DFT results

r2SCAN with spin-orbit coupling run on Sb2PoSe2 (R-3m, no. 166) finished: band gap by r2SCAN with spin-orbit coupling = 0.08 eV, topological band gap by r2SCAN = 0.00 eV
r2SCAN with spin-orbit coupling run on KGa3 (I-4m2) finished: band gap by r2SCAN with spin-orbit coupling = 0.40 eV
r2SCAN with spin-orbit coupling run on mitrofanovite Pt3Te4 finished: band gap by r2SCAN with spin-orbit coupling = 0.00 eV
r2SCAN with spin-orbit coupling run on Pb2O (P4_2/mnm, no. 136) finished: band gap by r2SCAN with spin-orbit coupling = 0.00 eV